We ran r2SCAN on a (010) slab of Al₄AuBa₂Pt (~8 Å thick, indexed on the ordered crystal's axes) and found that its E_vac − EF is 3.74 eV.

When Ga substituting for Ge (3-fold site) in Co2Hf3Ge4 (C2/m) (1 in 16) is calculated with PBEsol+DMFT, the maximum PM-phase persistent d-shell moment is 0.312 μB and the maximum equal-time d-shell moment is 1.408 μB.

We ran SevenNet-0 (machine-learned potential) on a MoNbW₄(0 1 0) slab (Cmm2) (slab thickness = 13.4 Å) and found that its surface energy is 2.93 J/m².

When a neutral Cd vacancy (V_Cd) (next to 6 Te) in CdPb₂SeTe₂ (C2/m) (vs. pure elements, 36 atoms/cell) is calculated with HSE06 (remark: doubtful: it includes the strain energy of another functional's geometry), the defect formation energy is 1.96 eV.